Calculated properties

DD-PBE0 on HSE06 geometries predicts that C on Si's site next to vanadium (V, which isn't a vacancy) on Si's site in 4H-SiC (space group P63mc) (4H polytype, charge 0, spin 1/2, on the quasi-cubic site of Si and the quasi-cubic site of Si, about C1 symmetry, nucleus: V with 4 C at 1.96 to 1.99 Å, part of the defect and with the most spin) has a Voronoi atomic spin population ρ of 0.982 electrons.

DFT-HSE06 predicts that the (O(N)–N(B)) defect complex in h-boron nitride (at the measured lattice, charge -1, Cs symmetry, atom: the defect's O, with 2 B as neighbours) has a highest local vibrational mode (LVM) frequency with only this atom allowed to move of 953 cm^-1.

rev-vdW-DF2 predicts that cyclo[C(CH2CH3)(SiH3)CHCHCHCH]_ads → cyclo[C(CH2CH3)(SiH2)CHCHCHCH]_ads + H_ads at the Co/Si-terminated CoSi2(110) surface (remark: not checked against measurements) has an energy change of the surface reaction, each species adsorbed on its own of -0.61 eV.

r²SCAN+rVV10 predicts that the ligand transfer F* + Hacac → acac* + HF, which hands acac to a top Li atom (originally bonded to 5 F) on LiF(100) facet (1.18 nm² cell) (remark: other bonds change too; the ligand ends on another atom) has a difference in zero-point vibrational energy between the separated products and the separated reactants of -0.11 eV.

DFT-HSE06 predicts that the (Cu(i)–Ba(Hf)) defect complex in monoclinic hafnium oxide (charge +1, spin 1, about C1 symmetry, nucleus: O with 2 Hf at 2.01 to 2.05 Å, 1 O at 2.04 Å and 1 Ba at 2.44 Å, 3.82 Å from the atom with the most spin) has a spin-up minus spin-down p occupation in the atom's PAW sphere of 0.389 electrons.

DFT-r2SCAN predicts that orthorhombic Rh2Si (space group Pnma, #62) (Co2Si-type structure, axes b < a < c, in tension along [001], other stresses relaxed) has an E (small strain) of 159 GPa.

TASK gives interstitial-type H defect near the interface of an orthorhombic Hf0.5Zr0.5O2(100) layer on non-crystalline Al2O3 (3.5 Å into the amorphous Al2O3 from interface 1, bonded to 1 O at charge +1, bonded to 2 Al at charge -1) (remark: one site in one model; a metastable level in HSE06; the same calculation in HSE06 missed its lab check) an E_t − E_V (0/-1, o-Hf0.5Zr0.5O2) of 1.72 eV.

r²SCAN+rVV10 gives a wurtzite-phase AlN(0001) layer between two chromium (001) contacts held at the same potential (8 cation planes thick, bcc Cr strained to fit the film, abrupt single-domain model, at the interface that the polarization points away from) (remark: not checked against measurements) a film–electrode spacing, measured from the outermost cations to the first electrode plane of 2.45 angstrom, a rumpling of the electrode's first atomic plane of 0.28 angstrom, an areal Bader charge density of the nearer half of the electrode of 4.55 e/nm², an avg. Bader charge, outermost film N of -2.20 e and a maximum N–cation rumpling at the film's termination (positive for N outward) of 0.63 angstrom.

DFT-r2SCAN predicts that a Zn atom (bonded to 4 O; 2.58 Å from the defect) at interstitial H (charge -1; as a hydroxyl; nearest metals Zn at 2.6 Å, Zn at 2.7 Å, Ga at 2.7 Å, In at 2.8 Å and Ga at 2.9 Å) in amorphous In-Ga-Zn oxide (In:Ga:Zn = 1:3:2) (remark: such values missed their lab check; a learned potential made the glass; metals trap two of the electrons, and in HSE06 such forms are almost never as stable as charge +1) has an electric quadrupole interaction constant C_Q(⁶⁷Zn) of 29.3 MHz and an EFG tensor asymmetry of 0.24.

rev-vdW-DF2 predicts that the band of the rock of CH3 bonded to C (mixed with the bend of CH bonded to two C and Hf; the higher in wavenumber of 2 such; 2 modes per cell) at the reacting site after the step Si-H* + Hf(MeCp)2Me(OMe) → Si-Hf(MeCp)2(OMe)* + CH4 on Si(100)-(2×1), with one H on each dimer atom (1.2 nm² cell) (remark: the product may have lower forms) has an intensity-weighted mean harmonic frequency of 1014 cm^-1.

RPBE//rev-vdW-DF2 gives ZrCpCl3_ads + Al(CH3)2_ads → ZrCpCl2_ads + Al(CH3)2Cl_ads on Al-terminated D0_23-ZrAl3(110) (remark: the barrier may be too low, as DFT didn't follow the whole path) an energy barrier measured from the isolated adsorbed reactants of 0.23 eV.

harmonic transition-state theory on RPBE//rev-vdW-DF2 predicts that the reaction Ir(C2H4)2(acac)* → Ir(C2H4)2* + acac* on Ir(111) precovered with 11.2 Al per nm² (1.61 nm² cell, acac: acetylacetonate) (remark: the surface itself rearranges; the search may have missed a lower arrangement of the layer; DFT didn't follow the whole path; may be too fast, as any rise to the separated fragments isn't counted) has a common logarithm of the reaction probability per molecule striking the surface from the gas at 300 °C of 0.0.

rev-vdW-DF2//r²SCAN+rVV10 predicts that hydroxylated monoclinic ZrO2(001) with a bridging OH coverage of 7.5 per nm², in which 1.9 OH per nm² have been replaced by Br (1.07 nm² cell) has a vacuum level shift relative to the unmodified surface, referenced to the electrostatic potential deep in the slab of 0.57 eV.

DFT-r2SCAN gives an O atom (bonded to 4 Zn; 3.05 Å from the defect) at an O vacancy with two H 4.1 and 4.2 Å away (charge 0; as two H on metals; the missing O was bonded to 4 In; the metals nearest to the vacant site are In at 2.3 Å, In at 2.6 Å, In at 2.6 Å, In at 2.8 Å and Zn at 3.0 Å) in a-In-Zn-O (cation ratio In:Zn = 1:2) (remark: not checked against measurements; a learned potential made the glass; with the core hole its sign may differ) a ΔE_B(O 1s, initial state) with respect to the pristine-film O average of -0.15 eV and an initial-state O 1s core-level binding energy shift relative to the same atom in the defect-free structure of -0.33 eV.

HSE06 ΔSCF on r²SCAN+rVV10 geometries gives an O atom (in HO2; bonded to H and O, and to Zn of the surface; accepting an H bond from O, donating an H bond to O) of reacted H2O2 (split into HO2 (on Zn) and H (on O)) on ZnO(0001) (wurtzite, hydroxylated, 5.6 bridging OH/nm²) (coverage 0.92 per nm²) (remark: not checked against measurements; the slab has an unscreened polarization field; other products may be lower) an O 1s core-level shift with respect to O bound to H and another O in gaseous H2O2 of -5.33 eV.

harmonic transition-state theory on RPBE//rev-vdW-DF2 gives the reaction Al(C2H5)2(dmap)* → Al(C2H5)2* + dmap* on Al-terminated θ-CuAl2(001) (dmap: 1-dimethylamino-2-propoxide) (remark: no saddle, and the path may rise further) a log10(k_1/s⁻¹), forward step, T = 200 °C of 9.2, a log10(k_1/s⁻¹), forward step, T = 300 °C of 10.0, a log10(k_1/s⁻¹), forward step, T = 400 °C of 10.5, a log10 of the site-normalized backward rate constant in s⁻¹ at unit coverages, 300 °C of 10.6 and a common logarithm of the reaction probability per molecule striking the surface from the gas at 300 °C of -8.3.